Computed values

Task: estimate the r2SCAN+rVV10 result for a shorted BaTiO3-based FeCAP (P4mm phase, (001) orientation) with Pt(001) electrodes (17 cation planes thick, ending in TiO2, fcc Pt strained to fit the film, abrupt single-domain model, at the interface that the polarization points toward) (remark: not checked against measurements).
Answer: surface density of contacts between the film's O and the electrode's Pt 12.7 per nm², shortest contact distance between film O and electrode Pt atoms 2.14 Å, average O(film)–Pt(electrode) contact distance 2.14 Å, surface density of contacts between the film's Ti and the electrode's Pt 25.4 per nm², shortest contact distance between film Ti and electrode Pt atoms 2.83 Å and average Ti(film)–Pt(electrode) contact distance 2.83 Å